DFT results

Crystal	Symmetry	Theory	Softest optical mode frequency at q = 0 (negative if unstable) [cm^-1]
Y$_{3}$Cu$_{3}$SeS$_{5}$	P31m, No. 157	PET-OMat-S (machine-learned potential)	76.17